hexagonal close-packed elemental ruthenium(0001), 8.6 Å thick film
functional: GGA-PBE
surface energy γ: 2.7 J/m²

wurtzite boron nitride, neutral lithium interstitial defect (Li_i), 48-atom supercell at +1.5% equibiaxial strain parallel to (0001), B-rich growth conditions
functional: GGA-PBE
defect formation energy: 7.1 eV

Ir2P (diiridium phosphide), (111) thin film, ~10 Å thick, outermost Ir replaced by Co
functional: GGA-PBE
work function φ: 4.2 eV

HfTiCu2Ge2 in I4mm, (100) surface, 3.7 Å film
functional: GGA-PBEsol
average nearest-neighbor distance: 2.521 Å
slab thickness between the outermost nuclei: 2.530 Å
shortest interatomic distance: 2.461 Å

ordered ZnSe0.4Te0.6 in #160
functional: GGA-PBE
unit-cell edge length a: 4.252 Å
lattice parameter c: 51.96 Å
density ρ: 5.313 g cm⁻³
average nearest-neighbor distance: 2.569 Å
shortest interatomic distance: 2.483 Å

TaW2ZrSe8 in #25
functional: GFN1-xTB (tight binding)
cell volume per atom: 20 A^3/atom

Ga3Al3PSb5 in #156, neutral vacant aluminum site (Va_Al) (site 1 of 3), cell size N_atoms = 36
functional: HSE
remark: doubtful: the step to a band edge, which was taken from another method's bands, may not hold here
computed energy gap between occupied and unoccupied states: 0.000 eV

ordered Mg0.5Zn0.5O(110) in #123, 4.2 Å thick film
functional: GGA-PBEsol
IP: 4.6 eV

NbWCN in #25, zirconium dopant on a tungsten site (Zr_W), at a (010) biaxial strain of -4.5% (ordered structure's axes), site fraction 1/8
functional: GGA-PBEsol
unit-cell edge length a: 2.711 Å
cell parameter along the b axis: 3.050 Å
lattice parameter c: 4.848 Å
mean distance between the dopant and its 6 nearest neighbours: 2.214 Å
volume change per atom: 1.077 %

PdAu in R-3m, under +0.8% of biaxial strain in the (0001) plane ({111} on the underlying cubic axes)
functional: AM05
remark: doubtful
density of electronic states g(E) within roughly 0.4 eV on either side of the Fermi level: 0.681 states/eV per atom

Cu3AsS4 in #31
functional: HSE
computed largest eigenvalue gap in the neighborhood of the Fermi level: 1.201 eV
computed energy gap between occupied and unoccupied states: 0.712 eV
expt.: band gap = 1.3 eV (enargite)

In3Ga2AlN6 in Cm
functional: r²SCAN
computed largest eigenvalue gap in the neighborhood of the Fermi level: 1.058 eV
computed energy gap between occupied and unoccupied states: 1.058 eV

ordered Cd0.25Zn0.75O in #156, neutral vacant oxygen site (Va_O) (site 3 of 4), 32-atom host supercell, chemical potentials taken from the elemental phases
functional: MACE-MPA-0 (machine-learned potential)
defect formation energy: 2.4 eV

InAlO3 in #155
functional: r2SCAN+D3(BJ)
formation energy per atom: -2.5 eV per atom

SnGe2Te3 in Cm, (010) surface, 8.6 Å film
functional: PET-OMat-S (machine-learned potential)
surface energy γ: 0.2 J/m²

ordered Cd0.6Hg0.4Se(100) in #119, 6.5 Å thick film
functional: GGA-PBEsol
CBM depth below vacuum: 4.4 eV